First-principles data

Task: estimate the LDA result for the (001) face of CoNi₂ (space group Immm) (slab thickness = 14.7 Å).
Answer: work function φ 5.02 eV

Q: What does PBEsol give for the (111) surface of Pt3O4 (space group Pm-3n) (4.8 Å film)?
A: The work function φ is 5.43 eV.

Q: What does HSE06 give for the (110) face of Ta₃Nb₄Mn (space group P4/mmm) (slab thickness = 9.1 Å) (remark: doubtful: the cells may be in different spin or electronic states, so their differences needn't come from the stated change)?
A: The work function φ is 4.70 eV.

Q: What does r2SCAN give for the (111) face of L12 Fe₃Ni (slab thickness = 6.0 Å)?
A: The work function φ is 5.06 eV.

Q: What does r2SCAN give for the (100) face of Zr₄N₅ (space group I4/m) (slab thickness = 14.4 Å)?
A: The work function φ is 2.22 eV.

Q: What does PBEsol give for the (001) surface of CV2 (space group Pbcn) (12.5 Å film)?
A: The work function φ is 3.40 eV.

Task: estimate the PBEsol result for a (110)-oriented film of NiFe (approximately 10 Å thick, {110} in cubic notation).
Answer: work function φ 4.27 eV

Task: estimate the mBEEF result for the (001) face of CoNi₅ (space group P2/m) (slab thickness = 18.0 Å).
Answer: work function φ 4.61 eV

Task: estimate the HSE06 result for the (101̄0) face of TiPdAl (space group P6₃/mmc) (slab thickness = 15.4 Å).
Answer: work function φ 4.89 eV

Q: What does PBEsol give for the (10-11) surface of Mg4Au2In (space group R-3m) (7.9 Å film)?
A: The work function φ is 3.48 eV.

Q: What does r2SCAN give for the (110) surface of Nb8Ni (space group I4/mmm) (20.3 Å film)?
A: The work function φ is 4.67 eV.

Q: What does BEEF-vdW give for the (010) face of Ta₅W (space group Cmmm) (slab thickness = 13.9 Å)?
A: The work function φ is 4.97 eV.

Task: estimate the r2SCAN+D3(BJ) result for the (001) face of UTcC₂ (space group Pnma) (slab thickness = 11.0 Å).
Answer: work function φ 4.71 eV

Task: estimate the HSE06 result for the (100) face of Sr₂Pt₂Pd₂P₃ (space group I4̄m2) (slab thickness = 4.2 Å).
Answer: work function φ 3.88 eV

Task: estimate the HSE06 result for the (11-20) surface of CrWCN (space group P3m1) (5.6 Å film).
Answer: work function φ 4.72 eV

Task: estimate the r2SCAN result for the (100) surface of Mo6Ag (space group Fmmm) (7.8 Å film).
Answer: work function φ 3.97 eV

Q: What does PBEsol give for a (110)-oriented film of WNi₂ (≈11-Å-thick layer, film plane {111} in the underlying cubic frame, outermost Ni exchanged for Co)?
A: The work function φ is 5.10 eV.

Task: estimate the r2SCAN result for the (010) surface of Sc2RuGeSi (space group C2/m) (8.1 Å film).
Answer: work function φ 4.03 eV

Q: What does HSE06 give for the (112̄0) face of BaCu₂Al (space group R3̄m) (slab thickness = 12.8 Å)?
A: The work function φ is 2.92 eV.

Q: What does HSE06 give for a (010)-oriented film of FeCo₅ (≈10 Å thick, Co → Pt substitution at the outermost Co sites)?
A: The work function φ is 5.07 eV.

Q: What does PBEsol give for the (010) face of Ag₂Se (space group Pnma) (slab thickness = 7.2 Å)?
A: The work function φ is 4.87 eV.

Task: estimate the r2SCAN+SOC result for the (101) surface of Ca5Pd4Ag (space group P4/mmm) (3.4 Å film).
Answer: work function φ 3.05 eV

Task: estimate the PBEsol result for a (010) film of Sc2Ni2Zn (about 8 Å thick (on the ordered crystal's own axes), with Co for the outermost Ni).
Answer: work function φ 3.88 eV

Experiment gives Zr (P63/mmc) a work function of 4.05 eV (thermionic).
Task: estimate the HISS result for the (110) face of Zr (space group Fm3̄m) (slab thickness = 14.2 Å).
Answer: work function φ 3.14 eV